Simulation summary

[ωB97X-D3(BJ)] gas-phase protolysis Rh(EtCp)(chd) + N2H4 → Rh(NH2NH)(chd) + EtCpH, EtCpH: 1-ethylcyclopentadiene, chd: 1,3-cyclohexadiene: Rh-N distance (new bond, first product) = 1.99 angstrom, BO_Mayer(Rh–N) of the new bond in product 1 = 1.22, charge on Rh in the first product from Hirshfeld population analysis = 0.24 e, interatomic distance R(H-C) of the newly created bond in the second product = 1.11 angstrom, Mayer bond order of the second product's new hydrogen–carbon bond = 0.92